Simulation summary

We ran r2SCAN meta-GGA on tetragonal BeS5Zn4 [I-4, No. 82] and found that its electronic contribution to the dielectric constant from r2SCAN is 5.35. We ran r2SCAN+rVV10 on cubic AsBaRh [P213, No. 198] and found that its atomic volume is 25 A^3/atom. We ran r2SCAN+rVV10 on tetragonal SbScTi [P4/nmm, No. 129] and found that its ΔHf is -0.8 eV per atom. When tetragonal Cu5Pd4 [I4/mmm, No. 139] is calculated with r2SCAN meta-GGA, the ΔHf is -0.1 eV per atom. When orthorhombic BiNa2Sn [Pbcm, No. 57] (element: Bi) is calculated with r2SCAN meta-GGA, the average screening-induced shift of the bismuth 4f7/2 level is -0.19 eV. In the lab, Sr3GaN3 (P63/m) shows a density of 4.616 g/cm³ (hexagonal, 235 K, calculated from X-ray cell). When Sr3GaN3 [P63/m] is calculated with r2SCAN+rVV10, the ρ_calc is 4.70 g/cm3, the decomposition energy (negative if stable) is -27 meV/atom and the cohesive energy per atom is 4.18 eV per atom. When hexagonal LaPdSb [P63/mmc, No. 194] is calculated with r2SCAN+rVV10, the atomic volume is 25 A^3/atom. We ran RPBE on the (110) surface of Mn2VGa [Fm-3m] and found that its E_ads(N) from RPBE is -1.66 eV. When monoclinic GdI6KNa2 [C2, No. 5] is calculated with r2SCAN+rVV10, the atomic volume is 42 A^3/atom. When tetragonal In2SbTe (111) [P4/mmm, No. 123] is calculated with r2SCAN+rVV10, the E_surf is 0.5 J/m2. When trigonal C37Hf6Nb30 [P-31m, No. 162] (no spin) is calculated with r2SCAN meta-GGA, the ρ_calc is 8.55 g/cm3, the cohesive energy per atom is 7.65 eV per atom and the density of states at the Fermi level is 0.309 per eV per atom. When rhombohedral Bi6MoO12 [R-3, No. 148] is calculated with HSE06 hybrid DFT, the smallest HSE06 direct gap between the first and second conduction bands near the band edge (up to 5 eV) is 0.28 eV. When the (331) surface of Ru16AuSi15 [Fm-3m] is calculated with r2SCAN meta-GGA, the E_surf is 1.9 J/m2. We ran r2SCAN meta-GGA on the (010) surface of La3Pd3Al [Cmcm] and found that its E_surf is 1.0 J/m2. When rutile MoO2 [P42/mnm, No. 136] is calculated with r2SCAN+U+rVV10, the bulk modulus K is 250 GPa. When AlSiCN [P3m1] is calculated with r2SCAN+rVV10, the modulus of rigidity is 157 GPa and the Young's modulus E is 380 GPa. When tetragonal Ga2GeMgN4 [I-42m, No. 121] (gap: HSE06, wavelength: 589, thickness: 500) is calculated with r2SCAN with independent particles and HSE06's gap, where absorption reaches 1 per μm, the threshold energy hν for an absorption coefficient of 1 per micron is 3.45 eV. When orthorhombic NbZn5 (130) [Cmmm, No. 65] is calculated with r2SCAN meta-GGA, the work function Φ is 4.3 eV. We ran r2SCAN meta-GGA on monoclinic LuO8ScTa2 (110) [P2, No. 3] and found that its E_surf is 1.4 J/m2. When orthorhombic O4PV (010) [Cmcm, No. 63] is calculated with r2SCAN+U, the E_surf is 0.9 J/m2. We ran derived from HSE06, and from the study of self-trapping (r2SCAN, with the carrier's self-interaction removed), with any spin-orbit correction on SrSiN2 [P21/c] and found that its calculated conduction band minimum relative to the small hole polaron level, with any spin-orbit correction to Eg is 3.40 eV. We ran r2SCAN+rVV10 on orthorhombic In2K3Te4 [Pnnm, No. 58] and found that its atomic volume is 38 A^3/atom. When interstitial sulfur in monoclinic C5Ta2Ti4 [C2/m, No. 12] is calculated with r2SCAN meta-GGA, the single-atom sulfur binding energy in the host is 0.78 eV, the partial atomic volume of a single added S atom is 11.0 Å^3 and the difference in total cell magnetic moment (with minus without one interstitial S atom) is 0.00 μB. When tetragonal GeMnO4Zn [P4322, No. 95] is calculated with r2SCAN+U+rVV10, the modulus of rigidity is 73 GPa and the Young's modulus E is 193 GPa. When orthorhombic AlEr2Ir2 (001) [Immm, No. 71] is calculated with RPBE, the E_ads(C) from RPBE is 2.51 eV. We ran the study of a defect (r2SCAN, against HSE06's band edges) on Mn on P's site in beta-CdP2 [P43212] and found that its defect formation energy at mid-gap under the most favorable growth conditions is 2.28 eV and its defect formation energy at mid-gap on the lowest-energy site under the most favorable growth conditions is 2.28 eV. We ran r2SCAN meta-GGA on tetragonal AgAlCd2O4 [I-42m, No. 121] and found that its electronic contribution to the dielectric constant from r2SCAN is 4.69. We ran the study of a defect (r2SCAN, against HSE06's band edges) on a cobalt substitutional on silicon in 6H-CSi and found that its defect formation energy at mid-gap under the most favorable growth conditions is 3.77 eV and its defect formation energy at mid-gap on the lowest-energy site under the most favorable growth conditions is 3.77 eV. When Zn3TeS2 [Cc] is calculated with HSE06 hybrid DFT, the atomic volume is 23 A^3/atom. We ran r2SCAN meta-GGA on orthorhombic Pt3Sb2 [Ibam, No. 72] and found that its magnetic moment per atom is 0.0 Bohr magnetons per atom. When rhombohedral ordered Mg0.8Hg0.2S (11-20) [R3m, No. 160] is calculated with r2SCAN+rVV10, the E_surf is 0.7 J/m2. We ran r2SCAN meta-GGA on half-Heusler NiSbZn (331) (no spin) and found that its E_surf is 1.0 J/m2.